First-principles data

## Pb3SO6 in #63
r²SCAN results
electron effective mass m*: 0.79 m0

## Co4GeSi3 in R3, +2% uniaxial strain along [11-20]
MACE-MPA-0+D3(BJ) (machine-learned potential) results
atomic volume: 10.9 Å³/atom

## TiZr2HfO8 in #82, +0.5% biaxial strain in the (110) plane
SevenNet-l3i5 (machine-learned potential) results
energy relative to the unstrained structure: -0.486 meV/atom
average in-plane stress (σxx + σyy)/2 (tensile > 0): -0.866 GPa

## ScGaN2 in P3m1, on the lattice of ScInN2
PBEsol results
calculated direct band gap: 1.441 eV

## Al2BiScO6 in #146
PBE results
mh* (harmonic average over directions): 1.741 m0

## Zr2Se3Te in Cm, +0.5% biaxial strain in the (100) plane
LDA results
density of states within about 0.2 eV of the Fermi energy: 0.139 states/eV per atom
energy relative to the unstrained structure: 0.420 meV/atom
average in-plane stress (σxx + σyy)/2 (tensile > 0): 0.582 GPa

## Zn3CdO4 in #8
SevenNet-l3i5 (machine-learned potential) results
G_VRH: 31.26 GPa
Young's modulus (Voigt–Reuss–Hill average): 86.24 GPa

## CdZnAl4O8 in F-43m
rSCAN results
electron effective mass m*: 0.35 m0